With DFT-LDA, we obtain for the scandium iron germanide ScFe6Ge4 (R-3m) (ferromagnetic alignment) an electronic DOS in a window of about ±0.4 eV centered on the Fermi energy of 1.054 states/eV per atom, a spin polarization P close to the Fermi level of -51.36 % and a max. atomic spin moment ms of 1.426 Bohr magnetons.